compound & symmetry & theory & result \\
\hline
CrCoAs2 & P-3m1 & r2SCAN meta-GGA & principal EFG component V$_{zz}$ at the Cr site -2.59 ×10²¹ V/m²; quadrupole asymmetry parameter for chromium 0.00; modulus of the chromium nuclear quadrupole coupling e²Qq/h 9.40 MHz; highest-frequency Cr NQR line 4.70 MHz; principal EFG component V$_{zz}$ at the Co site 1.70 ×10²¹ V/m²; quadrupole asymmetry parameter for cobalt 0.01 \\
HfPd9Al2 & P4/mmm & r2SCAN meta-GGA & principal EFG component V$_{zz}$ at the Hf site -0.36 ×10²¹ V/m²; quadrupole asymmetry parameter for hafnium 0.00; modulus of the hafnium nuclear quadrupole coupling e²Qq/h 29.0 MHz; highest-frequency Hf NQR line 6.21 MHz; principal EFG component V$_{zz}$ at the Al site 0.04 ×10²¹ V/m²; quadrupole asymmetry parameter for aluminum 0.00 \\